First-principles data

[r²SCAN+rVV10] CrMoSe2S2(0001) slab in P-6m2: surface energy = 0.19 J/m2
[r2SCAN] Ba2SrPd2 in R-3: energy of formation = -0.52 eV/atom
[r2SCAN] Al3B8 in Fmmm, spin-orbit: if heavy: logarithmic mean energy of the phonons that couple = 58.0 meV, London penetration depth without defects in r2SCAN, with any correction for spin-orbit coupling = 31 nm, coherence length without defects in r2SCAN, with any correction for spin-orbit coupling = 321 nm, spread of the superconducting gap over the Fermi surface in r2SCAN, with any correction for spin-orbit coupling = 75 %, product of λ and the phonons' mean square energy in r2SCAN, with any correction for spin-orbit coupling = 2480 meV²
[r2SCAN] Ta5Re4Ni in P4/m: largest atomic moment = 0.71 μB, magnetisation = 0.00 T, size of the spin polarisation at Fermi level = 0.00 %, lead of parallel spins over the best other order = -12 meV per magnetic atom
[AMSET without the carriers' screening of phonons (r²SCAN's bands fitted to HSE06's, with spin-orbit coupling)] CuAuO2 in P21/c, temperature: 600, bands: hse06, carriers: electrons, doping: 19: mobility of electrons at 600 K by AMSET = 20 cm²/(V s), mobility of electrons at 600 K by AMSET along the second-best axis = 13 cm²/(V s), share of polar phonons in the pure crystal's scattering of electrons at 600 K = 86 %, rate at which polar phonons scatter electrons in the pure crystal at 600 K = 90.6 per ps, mobility with 10¹⁹ electrons per cm³ at 600 K by AMSET = 18 cm²/(V s), conductivity with 10¹⁹ electrons per cm³ at 600 K by AMSET = 28 S/cm
[r²SCAN+rVV10] ordered Cs0.5K0.5I in P4/mmm: volume = 42.4 Å³/atom
[r2SCAN] Pd2B in Pnnm, spin-orbit: if heavy: logarithmic mean energy of the phonons that couple in r2SCAN, with any correction for spin-orbit coupling = 13.8 meV, product of λ and the phonons' mean square energy in r2SCAN, with any correction for spin-orbit coupling = 248 meV²
[r2SCAN] Y3TaO7 in C2221: net moment = 0.00 μB/atom
[r2SCAN] MgGeTeO6 in P312, temperature: 300, grain: 20: lattice thermal conductivity along c at 300 K by the Boltzmann equation in r2SCAN = 7.02 W/(m K)
[r2SCAN] Cu15Zn8GeS24(10-13) slab in P3m1: surface energy = 0.55 J/m2
[r2SCAN] Ca2Zr7O16 in Cm: volume = 13.2 Å³/atom
[G0W0@r²SCAN, with spin-orbit coupling where it matters, at 300 K] Pd2SnS6 in P-3m1: density-of-states mass of the electrons by G0W0 = 3.00 mₑ
[phonons at Γ and the response to a field (r²SCAN+rVV10)] Cs2PdI2Cl4 in I4/mmm: static permittivity, as AMSET was given it = 17.8, polar phonon's effective energy = 11 meV
[r²SCAN+rVV10] HfSnS3 in Pnma: density = 5.52 g/cm³, energy above competing phases = -12 meV/atom, cohesive energy = 5.18 eV/atom; vs experiment: density 5.578 g/cm³ (orthorhombic, calculated from X-ray cell)
[r2SCAN] LiCuAl4 in P4/mmm: phonon-limited resistivity at 300 K = 10.0 μΩ cm
[HSE06] Li3UF6 in Cmcm: calculated band gap = 3.26 eV
[r2SCAN] Sc8O7N in Fm-3m: logarithmic mean energy of the phonons that couple in r2SCAN = 32.0 meV, London penetration depth without defects in r2SCAN = 51 nm, coherence length without defects in r2SCAN = 129 nm, spread of the superconducting gap over the Fermi surface in r2SCAN = 54 %, product of λ and the phonons' mean square energy in r2SCAN = 717 meV², depairing current density without defects = 30 MA/cm²
[r²SCAN+D4] HgNO2 (mercurous nitrite) in P21/c: net moment = 0.00 μB/atom
[r2SCAN] Sm6MoO12 in R-3: density = 7.16 g/cm³, energy above competing phases = 4 meV/atom
[r2SCAN] Ba3RuH6O in P4/mbm: density = 5.55 g/cm³, energy above competing phases = 25 meV/atom, cohesive energy = 3.68 eV/atom
[r²SCAN's bands fitted to HSE06's (with spin-orbit coupling)] SiAsTe3 in R-3, temperature: 600, bands: hse06, carriers: holes, doping: 19: band gap of the bands used, in HSE06 with spin-orbit coupling = 1.61 eV
[HSE06] CaMg2P2 in P-3m1: calculated least direct gap = 3.19 eV
[r2SCAN] Ca2ScTaO6(001) slab in P-1 (remark: may be polar): surface energy = 1.55 J/m2
[r²SCAN, harmonic] Sc3BiSb2 in Immm: lowest optical phonon at Γ (negative if imaginary) by r2SCAN = 65 cm⁻¹, highest phonon at Γ without the LO shift by r2SCAN = 213 cm⁻¹, lowest phonon among the waves that double the cell (negative if imaginary) by r2SCAN = 44 cm⁻¹, most imaginary phonon (negative, or 0 if there is none) by r2SCAN = 0 cm⁻¹, top of the phonon spectrum by r2SCAN = 238 cm⁻¹, mean phonon frequency by r2SCAN = 143 cm⁻¹